Computed values

crystal & case & functional & remark & XPS chemical shift of Al 2p3/2 from the substrate component [eV] \\
\hline
amorphous Al2O3 with 7.2 F per nm² & surface Al atom (bonded to 3 O and F, and to F of the adsorbate; 3.2 Å below the adsorbate-free surface's top heavy atom) beside reacted XeF2 (split into Xe (with no bond to the surface) and 2 × F (on Al)), coverage 0.90 per nm² & PBEsol ΔSCF on r2SCAN+rVV10 geometries & its lab check passed, but had no case like this; one small patch, and a learned potential made the glass; the surface is metastable, as it has a lower form; other products may be lower & 0.93 \\